First-principles data

SnPtO4 (Cmmm), -1.5% biaxial strain parallel to (100); r2SCAN meta-GGA; longest distance from Pt to its first shell of neighbours 1.993 Å; strain normal to the (100) plane 0.532 %